Simulation summary

Ru(CO)4 + GeH4 → RuH(GeH3)(CO)4 (gas phase, oxidative addition) / PBE0-D3(BJ)//ωB97X-D3(BJ) (remark: the same calculation in ωB97M-V missed its lab check on transition metals' reaction enthalpies) / reaction enthalpy at 298 K: -147.9 kJ/mol
HfCp(NMe2)3 adsorbed on bare GaN(10-10), coverage 0.55 per nm², intact / r²SCAN+rVV10 (remark: partly dissociated, with a bond stretched by over 18%; at best metastable, as a reacted form is lower in r2SCAN+rVV10) / net Bader charge on the adsorbate: 0.16 e / vacuum level shift on adsorption: -0.88 eV
the gas-phase dissociative electron attachment e⁻ + YH(NEtMe)2 → YH(NEtMe) + NEtMe⁻ / ωB97M-V//ωB97X-D3(BJ) (remark: not checked against measurements) / thermochemical threshold energy at 0 K: 3.14 eV
Al2O3/As-terminated In0.5Ga0.5As(001), Al atom (bonded to 5 O at 1.84 to 2.21 Å and 1 As at 2.59 Å; bonded to the added O; 1.3 Å into the amorphous Al2O3 from the interface) at an As dangling bond (backed by one Al, one Ga and one In) with added OH (charge -2; 0.1 Å into the In0.5Ga0.5As from the interface) in a stack / HSE06 ΔSCF (remark: atoms' shifts narrowly missed their lab check; one small model of the interface; the alloy is an ordered stand-in; the passivant doesn't stay bonded at the defect; the defect has rebonded away from its first site; the frozen core made Al's shifts 12% off in test molecules) / core-level Al 2p binding-energy shift (relative to the same atom without the defect): -0.79 eV
clean TiN(100), Zn atom (bonded to Ti of the surface) of the adsorbed product of the step ZnEt* → Zn* + Et* (earlier: ZnEt2 dissociates at its bond to Et), θ = 0.86 nm⁻² / r²SCAN ΔSCF on r²SCAN+rVV10 geometries (remark: not checked against measurements; the product may have lower forms) / core-level Zn 2p3/2 binding-energy shift (relative to Zn bonded to 2 C in gaseous ZnEt2, after adding the adsorbate-free surface's work function): -3.31 eV / initial-state part of the Zn 2p3/2 shift (relative to Zn bonded to 2 C in gaseous ZnEt2, after adding the adsorbate-free surface's work function): -0.88 eV / final-state (screening) part of the Zn 2p3/2 shift (relative to Zn bonded to 2 C in gaseous ZnEt2, after adding the adsorbate-free surface's work function): -2.43 eV
a regular Ge-Ge bond with added 2 H near the interface of nitrided GeO2 on Ge(001), 1.1 Å into the Ge from interface 2 / TASK (remark: one site in one model; a metastable level in HSE06; the passivant doesn't stay bonded at the defect; its depth differs with its charge; the same calculation in HSE06 missed its lab check) / transition level above valence band of Ge (+2/+1): 0.16 eV
Mo3Si (Pm-3n, No. 223), B_i, most stable site, B taken from α-rhombohedral B / r²SCAN+rVV10 on rescaled r²SCAN geometries (remark: not checked against measurements) / solution energy (without zero-point energy): 3.49 eV
elementary step MoI4* → MoI3* + I* on tetragonal MoSi2(112) (Si termination) with N(CH3)2 pre-adsorbed at 4.0 per nm², simulation cell of 1.24 nm² in the surface plane / harmonic transition-state theory on r²SCAN+rVV10//rev-vdW-DF2 (remark: the same calculation in rev-vdW-DF2 missed its lab check on clean surfaces' barriers; it may split as it lands; the saddle has no imaginary mode on a rigid slab; the layer rearranges into a higher form than its reference, and a lower one may exist; may be too fast, as any rise to the separated fragments isn't counted) / log10 of the forward rate constant in s⁻¹ (200 °C): 5.7 / log10 of the forward rate constant in s⁻¹ (300 °C): 6.8 / log10 of the forward rate constant in s⁻¹ (400 °C): 7.5
Si, B_Si–S_Si pair, N↑ − N↓ equivalent to 0 μB at q = +1 and 1 μB at q = 0 / r2SCAN (remark: from an extrapolated curve; such barriers missed their lab check, and real ones can be far lower) / classical capture barrier from the configuration-coordinate curves (hole capture at charge 0): 1.43 eV
the sublimation Rh2(C11H19N2)4(s) → Rh2(C11H19N2)4(g) (C11H19N2 has SMILES CC(C)(C)c1cc(C(C)(C)C)[n-]n1), molecular crystal, space group C2/c, 2 formula units per primitive cell / rev-vdW-DF2 (remark: this method missed its lab check on differences between like compounds; probably too high, as the crystal has no thermal expansion or disorder) / sublimation entropy at 298 K and 1 bar: 252 J/(mol K)
β-N4Si3 (P63/m, No. 176), C_Si–C_Si pair, total magnetic moment 0 μB for q = -2 and 1 μB for q = -3, metastable configuration at q = -2 / r2SCAN (remark: it has rearranged away from the named sites; one charge is never the lowest (negative U); the carrier changes its orbital on the way; one vibration describes it poorly; from an extrapolated curve; such barriers missed their lab check, and real ones can be far lower) / classical capture barrier from the configuration-coordinate curves (electron capture at charge -2): 0.10 eV
the reaction cyclo[C(CH)CCHCHCH]* → cyclo[CCCHCHCH]* + CH* on Si-terminated ZrSi2(021) (axes c < a < b) / r²SCAN+rVV10//rev-vdW-DF2 (remark: not checked against measurements) / reaction energy (each species adsorbed separately): 0.04 eV